Relaxed structures from a DFT study of the gas-phase addition MoO2Br2 + SiH3N(CH3)2 → MoO(N(CH3)2)(SiH3O)Br2

They can include metastable forms and fragments. Learned potentials proposed many of the starting structures.

A free molecule (2 Br, 2 C, 9 H, 1 Mo, 1 N, 2 O and 1 Si atoms, singlet), relaxed in ωB97X-D3(BJ):
18
pbc="F F F"
Mo -0.669 0.328 -0.872
Br -1.464 1.821 0.976
Br 1.247 -0.795 -2.033
C 0.505 -1.046 1.357
H 1.155 -0.172 1.204
H 0.094 -1 2.379
H 1.112 -1.958 1.232
N -0.582 -1.05 0.396
C -1.504 -2.168 0.516
H -2.295 -2.096 -0.238
H -1.956 -2.161 1.522
H -0.952 -3.113 0.377
O -1.994 -0.003 -1.779
O 0.143 1.897 -1.506
Si 1.491 2.706 -1
H 2.476 2.756 -2.106
H 2.08 1.979 0.158
H 1.112 4.076 -0.584
